Computed values

## Al₂SiS₂ (space group R3̄m)
r²SCAN+D4 results
net magnetization: 0.00 μB/atom

## MgAs₂O₆ (space group C2/c)
r²SCAN results
net magnetization: 0.00 μB/atom

## La₄YON₄ (space group Cm)
r²SCAN+rVV10 results
net magnetization: 0.00 μB/atom

## Si7C5 (space group Pmc21)
HSE results
net magnetization: 0.00 μB/atom